| Crystal | Symmetry | Case | Theory | Remark | Energy measured from that of the Pm ordering with an unlike-pair fraction of 71% [meV/atom] |
|---|---|---|---|---|---|
| monoclinic Si4GeC2Sn | Pm | 57% unlike-species pairs, Pm ordering | LDA | doubtful: it includes the strain energy of another functional's geometry | 51.09 |